DFT results

otherwise hydrogen-terminated 4H-SiC(0001) surface with steps one bilayer high, reaction SiH2(g) + CH3* → CH2(SiH3)* (insertion in a surface bond) at a surface C atom at a step's edge, a neighbouring C bears H, 2.62 nm² cell | RPBE//r2SCAN+rVV10 (remark: not checked against measurements; a structure isn't fully relaxed) | ΔE_ads before reaction (negative if bound) -0.28 eV | reaction energy relative to the separated reactants -1.83 eV
otherwise hydrogen-terminated Si(110) surface, reaction SiH2Cl2(g) → SiH2Cl* + Cl* (dissociative adsorption) at two bonded surface atoms (bare Ge and bare Ge), 1.25 nm² cell | HSE06-D3(BJ)//r2SCAN+rVV10 (remark: not checked against measurements) | ΔE_ads before reaction (negative if bound) -0.50 eV | reaction energy relative to the separated reactants -1.83 eV
otherwise clean GaP(001)-2×4 with mixed dimers, reaction H2(g) + CH3* → H* + CH4(g) (exchange with a surface group; the molecule's H atom bonds to the surface group's C atom, and the rest of the molecule stays on the surface) at a surface Ga atom, a neighbouring P bears H, 2.36 nm² cell | HSE06-D3(BJ)//r2SCAN+rVV10 (remark: not checked against measurements) | ΔE_ads before reaction (negative if bound) -0.08 eV | reaction energy from separated reactants to separated products -0.41 eV | energy of the adsorbed products relative to the separated reactants, before desorption -0.56 eV | energy of desorption of the gaseous product 0.15 eV
α-quartz SiO2(10-10) with 7.6 vicinal silanols per nm², etch step (*O)3Si(OH) + HF(g) → (*O)3SiF + H2O(g) (HF replacing OH), 1.31 nm² cell | r2SCAN+rVV10 (remark: not checked against measurements) | energy of adsorption before reaction (negative = favourable) -0.68 eV | reaction energy from separated reactants to separated products 0.03 eV | reaction energy before product desorption (relative to isolated reactants) -0.82 eV | desorption energy E_des of the volatile product 0.85 eV
hydroxylated bixbyite Y2O3(111) (3.1 bridging OH nm⁻²), reaction O-H* + MoO2Cl2 → O-MoO2Cl* + HCl (first ligand exchange), 1.94 nm² cell | rev-vdW-DF2//r2SCAN+rVV10 (remark: not checked against measurements) | ΔE_ads before reaction (negative if bound) -2.60 eV | reaction energy from separated reactants to separated products -0.96 eV | energy of the separated products relative to the separated reactants, at the best site found -1.24 eV | energy of the adsorbed products relative to the separated reactants, before desorption -1.35 eV | energy of desorption of the gaseous product 0.39 eV
clean AlN(0001)-2×2 with Al adatoms, reaction N2H4(g) → N2H3* + H* (dissociative adsorption; N2H3 goes to the Al rest atom and H to the Al adatom) at an adatom and the nearest rest atom (bare Al and bare Al), 1.00 nm² cell | ωB97M-V//r2SCAN+rVV10 (remark: not checked against measurements) | ΔE_ads before reaction (negative if bound) -2.07 eV | reaction energy relative to the separated reactants -2.68 eV
Si(111), with one H on each top Si atom, etch step (*Si)3SiH + HCl(g) → (*Si)2SiHCl + *SiH (HCl breaking the Si-Si back bond), 1.15 nm² cell | ωB97M-V//r2SCAN+rVV10 (remark: not checked against measurements) | adsorption energy of the reactant in the initial state, negative when bound -0.12 eV | reaction energy from the separated reactants to the product -0.08 eV
F-terminated m-HfO2(-111) (18.3 F nm⁻²), ligand transfer F* + SiCl4 → Cl* + SiFCl3, which hands Cl to a top Hf atom (originally bonded to 5 F and 3 O; already with 2 Cl in place of as many F; already 2.8 Å from its original site), 1.31 nm² cell | rev-vdW-DF2//r2SCAN+rVV10 (remark: not checked against measurements; the starting surface has a lower form; the surface is metastable, as it has a lower form) | adsorption energy of the reactant in the initial state, negative when bound -0.37 eV | ΔE from separated reactants to adsorbed products, prior to desorption -0.76 eV | energy change of reaction at infinite separation of reactants and products, using the lowest-energy form of the surface found -0.31 eV
H-terminated Si(001)-(2×1), reaction Cl(g) + H* → HCl(g) (abstraction by a radical) at a surface Si atom, 2.36 nm² cell | RPBE//r2SCAN+rVV10 (remark: not checked against measurements; an electron probably moves on adsorption; other bonds change too; the surface has already gained unpaired spins) | ΔE_ads before reaction (negative if bound) -1.28 eV
GaN(0001), with OH on three in four of the top Ga atoms and H2O on the rest, reaction O-H* + SiMe3(NMe2) → O-SiMe3* + HNMe2 (first ligand exchange), 1.05 nm² cell | RPBE//r2SCAN+rVV10 (remark: not checked against measurements; the polar slab has an unscreened field) | ΔE_ads before reaction (negative if bound) 0.33 eV | reaction energy from separated reactants to separated products 0.13 eV | energy of the adsorbed products relative to the separated reactants, before desorption 0.43 eV | energy of desorption of the gaseous product -0.30 eV
beta-ZrF4 (100), ligand transfer F* + AlCl2(CH3) → Cl* + AlFCl(CH3), which hands Cl to a top Zr atom (originally bonded to 6 F), 1.54 nm² cell | rev-vdW-DF2//r2SCAN+rVV10 (remark: not checked against measurements) | adsorption energy of the reactant in the initial state, negative when bound -1.36 eV | reaction energy from the separated reactants to the separated products 0.02 eV | ΔE from separated reactants to adsorbed products, prior to desorption -1.50 eV | ΔE_des of the gaseous product 1.52 eV
Si(001) 2×1 surface, H-terminated away from the reaction site, with one Sb atom in the nearest top-layer site of the same kind not bonded to the reaction site, reaction SiH2Cl2(g) → SiH2Cl* + Cl* (dissociative adsorption) at the two atoms of one dimer (bare Si and bare Si), no H on Sb, 2.36 nm² cell | HSE06-D3(BJ)//r2SCAN+rVV10 (remark: not checked against measurements) | ΔE_ads before reaction (negative if bound) -0.56 eV | reaction energy relative to the separated reactants -2.61 eV